DFT results

Crystal, System, Method, Remark, Result
amorphous Ga2O3, "Ga atom (neighbours O at 1.87, 1.91, 1.91 and 2.01 Å; H at 1.72 Å; nearest metal Ga at 2.86 Å; 1.72 Å from the defect) at an O vacancy holding one H (charge -1; as H on metal; the missing O was bonded to 3 Ga; nearest metals Ga at 1.8 Å, Ga at 1.9 Å, Ga at 2.4 Å, Ga at 3.3 Å and Ga at 3.6 Å)", r²SCAN, "such values missed their lab check; a learned potential made the glass; metals trap two of the electrons, and in HSE06 such forms are almost never as stable as charge +1", nuclear quadrupole coupling constant C_Q of ⁷¹Ga -15.2 MHz; asymmetry ηQ of the quadrupole coupling tensor 0.81
amorphous InGaZnO4, "O atom (bonded to 1 In, 1 Ga and 1 Zn at 1.84 to 2.07 Å), non-defective cell, melt-quench realization 2", HSE06 on r²SCAN geometries, such values missed their lab check; a learned potential made the glass, C_Q (e²qQ/h) of ¹⁷O 4.61 MHz
amorphous HfO2 bearing 6.7 OH groups per square nanometer, "F atom (bonded to Xe, and to Hf of the surface) of intact adsorbed XeF2, coverage 0.84 × 10¹⁴ cm⁻²", PBEsol ΔSCF on r²SCAN+rVV10 geometries, "its lab check passed, but had no case like this; one small patch, and a learned potential made the glass; at best metastable, as a reacted form is lower; less sure, as electrons probably drifted into a level that the hole pulls down", F 1s XPS binding energy referred to the vacuum level of the surface before adsorption and calibrated to a single measured peak 690.16 eV
single Ir atom adsorbed on Ta(110) at a biaxial strain of −1.5%, -, transition-state theory on PBEsol with r²SCAN+rVV10's prefactor, not checked against measurements, Γ_hop per path in the easiest direction at 25 °C 0.33 s⁻¹; Γ_hop per path in the easiest direction at 100 °C 110 s⁻¹; Γ_hop per path in the easiest direction at 250 °C 85000 s⁻¹; Γ_hop per path in the easiest direction at 400 °C 3.4e+06 s⁻¹
reaction HCOOH* → HCO* + OH* on Ru(0001) precovered with 1.9 (Cp) per nm², surface cell area 1.59 nm², rev-vdW-DF2, this method missed its lab check on clean surfaces' barriers; any barrier to entering the layer is left out; a reactant or product has no intact minimum, ETS relative to the gas-phase reactant -0.71 eV
"4H-SiC(0001), with one OH on each top Si atom", "etch step (*C)3Si(OH) + HF(g) + HF(g) → (*C)3SiF + HF(g) + H2O(g) (HF replacing OH, with a second HF as the proton's relay), 0.98 nm² surface cell", RPBE//r²SCAN+rVV10, not checked against measurements; on the hexagonally stacked one of this polytype's two terraces, "initial-state coadsorption energy E_coads for both molecules (negative values indicate binding) -0.40 eV; ΔE (separated reactants → separated products) -0.30 eV; ΔE from separated reactants to adsorbed products, prior to desorption -0.63 eV; combined desorption energy of the two gas-phase products 0.34 eV"
Ru substituting for Al at the coincidence interface of RuAl(110) with Ti-terminated TiN(111), "interface supercell with 13:21 surface cells, twist 11.3°, TiN strain components 1.7% and -1.2%, 1 antisite atom per 1.64 nm²", r²SCAN, "this method missed its lab check; an idealized interface, with no sites tried inside the TiN; the conductor would break within itself first", "antisite-induced change in W_sep per atom, Rice–Wang thermodynamic model, antisite on the TiN fracture surface (negative if embrittling) 1.84 eV; work-of-separation change per unit area with the antisite atom on the TiN fracture surface 0.18 J m-2"
Si(100)-(2×1):H (one H on each dimer atom) with 0.8 H per nm² replaced by I, "removal of one surface atom as SiI(g), 1.18 nm² surface cell", rev-vdW-DF2//r²SCAN+rVV10, not checked against measurements; an upper bound, "energy of removal at the most favourable site found, using surface ligands where any are needed 5.94 eV"
reaction Al(iPr-amd)(CH3)* → Al(iPr-amd)* + CH3* on Al-terminated θ-CuAl2(001), "iPr-amd: N,N'-diisopropylacetamidinate", rev-vdW-DF2, -, "d(Al–C) at the transition state for the bond being cleaved 2.67 Å; ν_imag of the transition state (magnitude, slab frozen) 67 cm-1; q_ads(TS), net Bader charge -0.01 e; change in forward activation energy on including zero-point energy 0.01 eV"
low-density a-SiO2, "one HF molecule, single-cell bottleneck in a ring containing 9 silicon and 9 oxygen atoms, center-to-nearest-atom distance 2.56 Å in the pristine glass, closest approach 2.08 Å between H and O", r²SCAN+rVV10, not checked against measurements; the glass is a bond-switching model; a lower path may be missing, "percolation barrier for permeation through the glass, measured from the free gas -0.23 eV; diffusion energy barrier ΔE_diff (top of the easiest pathway through the glass, with the lowest-energy site as zero) 0.25 eV; permeation-barrier zero-point correction ΔE_ZPE 0.04 eV"
dissociation of adsorbed SiHF into adsorbed SiH and F on Ir(111), -, rev-vdW-DF2, this method missed its lab check, Ea from the adsorbed reactant 1.14 eV
gas-phase dissociative electron attachment e⁻ + nBuNH2 → NH2CH2CH2 + C2H5⁻, parent molecule: butylamine, B2GP-PLYP-D3(BJ)//ωB97X-D3(BJ), not checked against measurements, 0 K thermochemical threshold energy 3.96 eV
clean Cu(111), "surface Cu atom (bonded to 9 Cu, and to O of the adsorbate; 0.1 Å above the adsorbate-free surface's top heavy atom) beside intact adsorbed acetic acid, coverage 1.14 × 10¹⁴ cm⁻²", RPBE ΔSCF on r²SCAN+rVV10 geometries, -, "Cu 2p3/2 BE (vs. EF, one-point calibration to experiment) 932.46 eV; Cu 2p3/2 binding energy shift relative to the substrate peak -0.35 eV"
"hydroxylated monoclinic ZrO2(-111), with 4.5 bridging OH per nm²", "reaction C6H11* + H2 → C6H12 + H* at a full inhibitor layer of 3-hexyne (bound by hexyne + H* → C6H11*; 3.0 per nm²), 1.33 nm² cell", HSE06-D3(BJ)//r²SCAN+rVV10, r2SCAN+rVV10 missed its lab check on layers' densities and losses; the reference surface relaxed to a lower form, ΔETS (vs. separated reactants) 2.60 eV; energy of the adsorbed products relative to the separated reactants -0.54 eV; reaction energy between isolated reactants and isolated products 0.15 eV; E_des of the gaseous product 0.69 eV
substitutional Al_Hf defect at the (010) 180° domain wall of Pca2_1 HfO2, "with the tetragonal pattern reversed and the polar layers in register, which is locally Pbca, at -2% biaxial strain across the polar axis, charge -1, defect at (0, 0, 0) of the non-polar parent's cell, one defect per 52 Å² of wall, wall moving with oxygen crossing the cation plane", r²SCAN+rVV10, "not checked against measurements; uncorrected for its images' field, which can attract the wall", "barrier to the wall stepping through the defect in the more favourable direction 0.591 eV; barrier to the wall stepping through the defect in the less favorable direction 0.810 eV; highest overall energy barrier for domain-wall motion past the defect in the easier direction 0.954 eV; maximum cumulative energy rise as the domain wall passes the defect, harder direction 0.963 eV"
gas-phase dissociative electron attachment e⁻ + GeMe3(OPh) → GeMe2(OPh)⁻ + CH3, -, PBE0-D3(BJ)//ωB97X-D3(BJ), not checked against measurements, 0 K thermochemical threshold energy 1.40 eV